DFT results

GdC2 [I4/mmm, no. 139] was studied in DFT-PBEsol, where its mean atomic volume equals 14 Å³/atom.